{"formula": "VMoO2", "sg": "R-3m", "xc": "GGA-PBEsol", "DOS within ~0.2 eV of E_F [states/eV per atom]": 0.637, "mean Fermi speed [10⁵ m/s]": 3.500}
{"formula": "LiYTe2", "sg": "P4/mmm", "xc": "GGA-PBEsol", "DOS within ~0.2 eV of E_F [states/eV per atom]": 0.233, "mean Fermi speed [10⁵ m/s]": 3.021, "G_H [GPa]": 25.35, "isotropic Young's modulus in the Voigt–Reuss–Hill (VRH) scheme [GPa]": 64.82, "elastic stiffness coefficient c11 [GPa]": 72.54, "elastic stiffness coefficient c12 [GPa]": 41.13}
{"formula": "Y3Ga", "sg": "P4/mmm", "xc": "rMS-RPBEl", "DOS within ~0.2 eV of E_F [states/eV per atom]": 1.098, "mean Fermi speed [10⁵ m/s]": 2.440}
{"formula": "HfTe2", "sg": "P63mc", "case": "at 4.5 GPa", "xc": "LDA+SOC", "DOS within ~0.2 eV of E_F [states/eV per atom]": 0.340}
{"formula": "BaSrZn4", "sg": "P6/mmm", "case": "on the lattice of BaSrAu4", "xc": "r²SCAN", "DOS within ~0.2 eV of E_F [states/eV per atom]": 0.865, "Drude plasma energy ħω_p averaged over directions [eV]": 4.205, "ω_p (basal plane) [eV]": 4.627, "bare c-axis plasma frequency ω_p,c [eV]": 3.199, "bulk resistivity × MFP, directional mean [10⁻¹⁶ Ω m²]": 14.57, "basal-plane ρλ [10⁻¹⁶ Ω m²]": 12.65}
{"formula": "Sc2TiAlC", "sg": "P4/mmm", "xc": "HSE", "DOS within ~0.2 eV of E_F [states/eV per atom]": 0.360}
{"formula": "Y3PtGa3Si2", "sg": "P-62m", "xc": "HSE", "DOS within ~0.2 eV of E_F [states/eV per atom]": 0.357}
{"formula": "ordered Hf0.5Ti0.5N", "sg": "Pmma", "xc": "DFT-LDA", "DOS within ~0.2 eV of E_F [states/eV per atom]": 0.338}